{"formula": "monoclinic CaB₃N", "sg": "P2₁/c", "case": "(100)-oriented surface", "xc": "r²SCAN", "γ_surf [J/m²]": 1.81}
{"formula": "tetragonal KAl(CN₂)₂", "sg": "I4̄2d", "xc": "HSE06", "computed VBM–CBM gap [eV]": 6.23}
{"formula": "trigonal RbRu₂O₆", "sg": "P3̄1m", "xc": "r²SCAN", "incompressibility [GPa]": 57}
{"formula": "tetragonal CaCo₃As₈O₁₆", "sg": "P4̄n2", "xc": "r²SCAN+U", "maximum local magnetic moment [μ_B]": 2.60, "saturation magnetic polarisation Js [T]": 0.00, "lowest energy among non-FM spin configurations, referenced to FM [meV per magnetic atom]": -3}